Calculations on CaZrIr4 [F-43m, cubic] with r2SCAN yield a mean net atomic charge of Ca from Bader analysis of 1.34 e, a mean net atomic charge of Zr from Bader analysis of 1.78 e and a mean net atomic charge of Ir from Bader analysis of -0.78 e.

Calculations on C14H23NO2 [P-1, triclinic] with r2SCAN+rVV10 yield a mean net atomic charge of C from Bader analysis of 0.13 e, a mean net atomic charge of H from Bader analysis of 0.08 e, a mean net atomic charge of O from Bader analysis of -1.29 e and a mean net atomic charge of N from Bader analysis of -1.20 e.

With r2SCAN, we obtain for NaBa4B3N6 [Im-3m] a mean net atomic charge of Na from Bader analysis of 0.87 e, a mean net atomic charge of Ba from Bader analysis of 1.50 e, a mean net atomic charge of B from Bader analysis of 2.07 e and a mean net atomic charge of N from Bader analysis of -2.18 e.

Calculations on LiGaAs2O7 [C2] with r2SCAN yield a mean net atomic charge of Li from Bader analysis of 0.92 e, a mean net atomic charge of Ga from Bader analysis of 2.12 e, a mean net atomic charge of As from Bader analysis of 2.89 e and a mean net atomic charge of O from Bader analysis of -1.26 e.

With r2SCAN+rVV10, we obtain for Rb6NbI12 [R-3, rhombohedral] a mean net atomic charge of Rb from Bader analysis of 0.83 e, a mean net atomic charge of Nb from Bader analysis of 1.81 e and a mean net atomic charge of I from Bader analysis of -0.57 e.

With r2SCAN, we obtain for ZrVIr [Imma, orthorhombic] a mean net atomic charge of Zr from Bader analysis of 1.53 e, a mean net atomic charge of V from Bader analysis of 0.54 e and a mean net atomic charge of Ir from Bader analysis of -2.07 e.

With r2SCAN, we obtain for Ba2ZnSbO6 [R-3m, rhombohedral] a mean net atomic charge of Ba from Bader analysis of 1.62 e, a mean net atomic charge of Zn from Bader analysis of 1.45 e, a mean net atomic charge of Sb from Bader analysis of 2.97 e and a mean net atomic charge of O from Bader analysis of -1.28 e.

Calculations on Fe2GeS4 [Pnma] with r2SCAN yield a mean net atomic charge of Fe from Bader analysis of 1.15 e, a mean net atomic charge of Ge from Bader analysis of 1.38 e and a mean net atomic charge of S from Bader analysis of -0.92 e.

With r2SCAN, we obtain for RhZn15 [P-6m2] a mean net atomic charge of Rh from Bader analysis of -0.75 e and a mean net atomic charge of Zn from Bader analysis of 0.05 e.

With r2SCAN, we obtain for LiNbO3 (LN) [Pbcm, orthorhombic] a mean net atomic charge of Li from Bader analysis of 0.91 e, a mean net atomic charge of Nb from Bader analysis of 2.89 e and a mean net atomic charge of O from Bader analysis of -1.27 e.

Calculations on Y6FeBr10 [P-1, triclinic] with r2SCAN+rVV10 yield a mean net atomic charge of Y from Bader analysis of 1.71 e, a mean net atomic charge of Fe from Bader analysis of -2.64 e and a mean net atomic charge of Br from Bader analysis of -0.76 e.

With r2SCAN, we obtain for Sc4AlC2Sb [P-6m2] a mean net atomic charge of Sc from Bader analysis of 1.64 e, a mean net atomic charge of Al from Bader analysis of -1.14 e, a mean net atomic charge of C from Bader analysis of -2.22 e and a mean net atomic charge of Sb from Bader analysis of -0.98 e.

With r2SCAN+U, we obtain for V2Si2O7 [P-1, triclinic] a mean net atomic charge of V from Bader analysis of 2.01 e, a mean net atomic charge of Si from Bader analysis of 3.34 e and a mean net atomic charge of O from Bader analysis of -1.53 e.

With r2SCAN, we obtain for Hf2ZnIn [P4/mmm] a mean net atomic charge of Hf from Bader analysis of 0.89 e, a mean net atomic charge of Zn from Bader analysis of -1.01 e and a mean net atomic charge of In from Bader analysis of -0.78 e.

Calculations on CaNi3ZnAl [P2/m, monoclinic] with r2SCAN yield a mean net atomic charge of Ca from Bader analysis of 1.36 e, a mean net atomic charge of Ni from Bader analysis of -0.86 e, a mean net atomic charge of Zn from Bader analysis of -0.29 e and a mean net atomic charge of Al from Bader analysis of 1.51 e.

With r2SCAN, we obtain for Mg2IrGa3 [R-3m, rhombohedral] a mean net atomic charge of Mg from Bader analysis of 1.60 e, a mean net atomic charge of Ir from Bader analysis of -1.89 e and a mean net atomic charge of Ga from Bader analysis of -0.44 e.